* cubic Pb$_{2}$FeHfO$_{6}$ (Fm$\bar{3}$m): SevenNet-0 (machine-learned potential) cell volume per atom 13.3 Å³ per atom